DFT results

Within r2SCAN, Na2AgZrF8 (Cmmm) is found to have an energy above the convex hull of 53 meV/atom, a cohesive energy of the solid of 4.49 eV per atom and a mass per unit volume of 3.74 g/cc.